Q: What does HSE06 + SOC give for Ba2GeAs2 (P21/c)?
A: The intrinsic carrier concentration at 600 K is 1.6e+16 cm^-3 and the intrinsic carrier concentration at 900 K is 6.4e+17 cm^-3.

Task: estimate the HSE06 + SOC result for ZnSnSbAs (R3m).
Answer: intrinsic carrier concentration at 300 K 4.2e+16 cm^-3, intrinsic carrier concentration at 600 K 1.5e+18 cm^-3 and intrinsic carrier concentration at 900 K 6.9e+18 cm^-3

Q: What does r2SCAN + SOC give for Na2AuSb (Cmcm) (remark: The undoped crystal's own electrons and holes change the coefficient by 10 μV/K or more up to 10¹⁹ per cm³ at 600 K and up to 10¹⁹ at 900 K, and the second set's often at heavier doping and lower temperature too. Those values, of which some even have their sign reversed, hang on the gap, and on giving electrons and holes the same relaxation time. r2SCAN usually makes a gap too narrow. HSE06 gives these bands a gap of 0.53 eV)?
A: The intrinsic carrier concentration at 300 K is 8.2e+15 cm^-3, the intrinsic carrier concentration at 600 K is 1.1e+18 cm^-3 and the intrinsic carrier concentration at 900 K is 8.1e+18 cm^-3.

Q: What does r2SCAN + SOC give for Ba3Ta2S8 (P2/m) (remark: The undoped crystal's own electrons and holes change the coefficient by 10 μV/K or more up to 10¹⁸ per cm³ at 900 K, and the second set's often at heavier doping and lower temperature too. Those values hang on the gap, and on giving electrons and holes the same relaxation time. r2SCAN usually makes a gap too narrow. HSE06 gives these bands a gap of 1.36 eV)?
A: The intrinsic carrier concentration at 600 K is 7.6e+15 cm^-3 and the intrinsic carrier concentration at 900 K is 3.5e+17 cm^-3.

Q: What does HSE06 + SOC give for CZTS (Cu2ZnSnS4) (I-42m)?
A: The intrinsic carrier concentration at 600 K is 3.9e+14 cm^-3 and the intrinsic carrier concentration at 900 K is 3.6e+16 cm^-3.

Task: estimate the HSE06 + SOC result for In3AsP2 (Cc).
Answer: intrinsic carrier concentration at 600 K 4.3e+14 cm^-3 and intrinsic carrier concentration at 900 K 2.5e+16 cm^-3

Q: What does r2SCAN + SOC give for CaIn2P2 (P63/mmc) (remark: The undoped crystal's own electrons and holes change the coefficient by 10 μV/K or more up to 10¹⁸ per cm³ at 900 K, and the second set's often at heavier doping and lower temperature too. Those values hang on the gap, and on giving electrons and holes the same relaxation time. r2SCAN usually makes a gap too narrow. HSE06 gives these bands a gap of 1.12 eV)?
A: The intrinsic carrier concentration at 600 K is 7.6e+15 cm^-3 and the intrinsic carrier concentration at 900 K is 2.5e+17 cm^-3.

Task: estimate the HSE06 + SOC result for La5GaTe8 (I-4).
Answer: intrinsic carrier concentration at 900 K 2.6e+16 cm^-3

Task: estimate the HSE06 + SOC result for orthorhombic silicon diarsenide.
Answer: intrinsic carrier concentration at 900 K 8.9e+15 cm^-3

Task: estimate the HSE06 + SOC result for Heusler Ru2TiSn (Fm-3m).
Answer: intrinsic carrier concentration at 600 K 2.9e+17 cm^-3 and intrinsic carrier concentration at 900 K 4.6e+18 cm^-3

Q: What does r2SCAN + SOC give for In2SeS2 (P-3m1) (remark: The undoped crystal's own electrons and holes change the coefficient by 10 μV/K or more up to 10¹⁸ per cm³ at 600 K and up to 10²⁰ at 900 K, and the second set's often at heavier doping and lower temperature too. Those values, of which some even have their sign reversed, hang on the gap, and on giving electrons and holes the same relaxation time. r2SCAN usually makes a gap too narrow. HSE06 gives these bands a gap of 1.02 eV)?
A: The intrinsic carrier concentration at 600 K is 2.8e+17 cm^-3 and the intrinsic carrier concentration at 900 K is 4.4e+18 cm^-3.

Q: What does HSE06 + SOC give for hexagonal barium titanium sulfide (P63/mmc)?
A: The intrinsic carrier concentration at 300 K is 3.2e+17 cm^-3, the intrinsic carrier concentration at 600 K is 4.8e+18 cm^-3 and the intrinsic carrier concentration at 900 K is 1.9e+19 cm^-3.